Computed values

We ran ωB97M-V//r²SCAN+rVV10 on the reaction O-AlMe2* + H2O + H2O → O-AlMe(OH)* + CH4 + H2O (co-reactant's ligand exchange; following O-H* + AlMe3 → O-AlMe2* + CH4; the grafted Al is bonded to one O and one OH of the surface) on α-cristobalite SiO2(101) with single silanols (one OH per surface Si) at 4.9 per nm² (1.63 nm² surface cell) (remark: not checked against measurements; other bonds change too) and found that its energy of co-adsorbing both molecules ahead of reaction (negative when bound) is -1.31 eV.